First-principles data

Within HSE06 (partly with r²SCAN force constants) + T-matrix and Boltzmann transport, a vacancy on the P sublattice of zinc-blende boron phosphide [F-43m, cubic] (+1 charge state, excluding phonon scattering by free carriers) (remark: the same calculation in r2SCAN missed its lab check on dopants that give free carriers; from a small supercell, whose images affect the defect strongly; a lower structure may have been missed; this charge state may not be the stable one) is found to have a lattice thermal conductivity at 300 K for a defect concentration of 1 × 10¹⁷ cm⁻³ of 532 W m⁻¹ K⁻¹, a phonon heat conductivity for 1 × 10¹⁸ defects per cubic centimetre at 300 K of 503 W m⁻¹ K⁻¹, a κ_L at 300 K with 1 × 10¹⁹ defects/cm³ of 360 W m⁻¹ K⁻¹, a 300 K lattice thermal conductivity at a defect density of 1E20 cm-3 of 152 W m⁻¹ K⁻¹ and a lattice part of the thermal conductivity at 300 K with 1 × 10²¹ defects per cm³ of 48.6 W m⁻¹ K⁻¹. Within HSE06 on r²SCAN geometries, a Ga atom (bonded to 4 O; 3.97 Å from the defect) at an O vacancy (charge +2; the missing O was bonded to 2 In, 1 Ga and 1 Zn; nearest metals Zn at 2.1 Å, In at 2.5 Å, In at 2.5 Å, Ga at 2.7 Å and In at 3.5 Å) in amorphous InGaZnO_x (In/Ga/Zn molar ratio 3/1/1) (remark: such values missed their lab check; a learned potential made the glass; includes a lasting rearrangement of the glass; the sign means little, as η is near 1) is found to have a ⁷¹Ga QCC (C_Q) of 19.6 MHz. the gas-phase dissociative ionization e⁻ + Hf(NH2)(NMe2) → Hf(NH2)⁺ + NMe2 + 2 e⁻ was studied in B2GP-PLYP-D3(BJ)//ωB97X-D3(BJ) (remark: not checked against measurements), where its reaction threshold energy from thermochemistry at 0 K equals 10.34 eV. One Ne atom in amorphous SiCN:H dielectric whose H atomic fraction is 21% (represented by Si46N32C26H28) (at the bottleneck of one simulation cell, in a ring of 11 Si, 5 C and 6 N atoms, centered 1.83 Å from the nearest atom of the unperturbed glass, shortest contact Ne–H 1.97 Å) was studied in r²SCAN+rVV10 (remark: not checked against measurements; the glass is a bond-switching model), where its activation energy of permeability (peak of the lowest-barrier path across the glass, gas-phase reference) equals 0.24 eV, its overall diffusion barrier along the optimal minimum-energy path (MEP) through the glass, referenced to the lowest-energy site equals 0.39 eV and its zero-point energy (ZPE) correction to the energy barrier for permeation equals 0.02 eV. the reaction Co(Cp)* → Co* + (Cp)* on Co/Si-terminated CoSi(100) was studied in RPBE//rev-vdW-DF2 (remark: this method puts whole depositions too far uphill), where its ΔE of reaction with adsorbates at infinite separation equals 1.60 eV. a freestanding (100)-oriented monoclinic ZrO2 (P21/c) thin film with a thickness of 6 cation layers (pristine surfaces, ε_biaxial = +1.5%) was studied in HSE06 on r²SCAN+rVV10 geometries (remark: this method missed its lab check; the k-mesh can miss a band edge), where its IE from the bulk valence band edge (two-face mean) equals 8.58 eV. gaseous TiCl3(OH2) (name: aquatrichlorotitanium) was studied in ωB97M-V//ωB97X-D3(BJ) (remark: not checked against measurements), where its adiabatic electron affinity equals 1.84 eV. Within DFT-r2SCAN, V_O in α-beryllium oxide (charge state -2) (remark: such values missed their lab check) is found to have an O 1s binding-energy shift from the defect-free crystal in the initial-state approximation (average of 2 atoms 2.6 Å from the defect center) of -1.02 eV, an initial-state chemical shift of the oxygen 1s binding energy with respect to the defect-free host, averaged over 2 atoms 2.7 Å from the defect centre (3rd of 3 environments at that distance in descending order of value) of -1.23 eV, an initial-state ΔE_B(O 1s) w.r.t. perfect crystal (one atom at r = 2.7 Å from defect center, 2nd highest value of 3 site types at this r) of -1.06 eV, an O 1s E_B(defective) − E_B(pristine), initial state only, 2-atom average for the highest-valued of 3 kinds of site at 2.7 Å from the defect centre of -0.90 eV, an initial-state ΔE_B(O 1s), defective minus perfect crystal, for a single atom 2.8 Å from the defect centre (lower signed value of 2 site types there) of -1.53 eV and an O 1s BE(defective) − BE(pristine), initial state only, 2-atom mean for the higher-valued of 2 kinds of site at 2.8 Å from the defect centre of -1.23 eV. Within DFT-HSE06, Zr_i in diamond cubic silicon [Fd-3m, cubic] (charge +2, spin 1, about C3v symmetry, nucleus: Zr with 10 Si at 2.52 to 2.85 Å, part of the defect and with the most spin) (remark: hardly checked against measurements for such a metal; much of the isotropic part may be the PAW potential's error; the isotropic part is numerically unsure by about 3 MHz; the orbital term is left out, and may be large; the isotropic part lacks core polarization) is found to have an isotropic ⁹¹Zr HFCC of 29.3 MHz. the aqueous Si(OH)3-NHBH2 + HF reaction (Si–N cleavage, SiBN cluster model) (plus 3 explicit H2O, etchant conc. 1 M, proceeding associatively) was studied in PBE0-D3(BJ)/SMD//B3LYP-D4 (remark: this method missed its lab check; the change with temperature is unreliable; ωB97M-V's Si-N barriers are far below those from measured etch rates), where its log10 k (Eyring, per bond, k in s⁻¹, 80 °C, 1 M etchant) equals 1.0. N substituting for O at the 180° domain wall on (010) in ferroelectric orthorhombic (Pca2_1) HfO2 (same tetragonal distortion in both domains, no polar-layer offset, q = -1, defect at nonpolar parent coordinates (0.25, 0.25, 0.25), 4-coordinate O site, 53 Å² of DW per defect, DW motion without O leaving its cation tetrahedron) was studied in PBEsol on r²SCAN+rVV10 geometries (remark: not checked against measurements), where its domain-wall motion barrier without the defect, for the same wall area equals 0.234 eV. Within harmonic transition-state theory on RPBE//rev-vdW-DF2, the reaction Al(dmap)I2* → AlI2* + dmap* on Al-terminated θ-CuAl2(001) (dmap: 1-dimethylamino-2-propoxide) (remark: DFT didn't follow the whole path) is found to have a lg(k_fwd/s⁻¹) at 200 °C of 2.0, a lg(k_fwd/s⁻¹) at 300 °C of 4.0, a lg(k_fwd/s⁻¹) at 400 °C of 5.4, a common logarithm of the rate constant of the back reaction in s⁻¹ per site, at 300 °C and unit coverages of 4.7 and a log10 of the reactive sticking coefficient at 300 °C of -9.4.